Calculated properties

HISS run on IrCuZn6 [Pmm2], Hg substituting for Zn (site 1 of 4), 1 in 24 finished: DOS near EF (about ±0.4 eV) = 0.225 states/eV per atom
optB88-vdW+U run on pyrite-type tin dioxide, magnesium incorporated on the tin sublattice (Mg_Sn), 1 out of 16 finished: calculated largest energy gap near the Fermi level = 1.029 eV, calculated electronic gap between occupied and empty levels = 0.000 eV [experimental value: undoped SnO2 (P42/mnm): band gap = 3.5 eV (approximate)]
MVS run on MgIrP [P31m], neutral oxygen interstitial (O_i), supercell size: 27 atoms finished: DOS near EF (about ±0.4 eV) = 0.200 states/eV per atom
DFT-HSE06 run on zinc metagermanate ilmenite, copper incorporated on the zinc sublattice (Cu_Zn), 1 out of 8 finished: calculated electronic gap between occupied and empty levels = 3.203 eV, net magnetic moment of the simulation cell (spin only) = 1 μB, maximum site-projected spin moment = 0.808 μB